DFT results

Q: What does DFT-PBEsol give for nickel at the silicon position (NiSi) in 4H-carborundum (polytype 4H, Si h-site, defect charge -2, spin 2S = 2) (remark: from a small supercell, whose images affect the defect strongly)?
A: The nickel–carbon distance for the 4 closest carbon neighbors is 1.98 Å.